Formula	Symmetry	System	Method	E_vac − E_F [eV]
Zr4SnPN2	P-6m2	(11-20) surface, 6.7 Å film	HSE06	3.41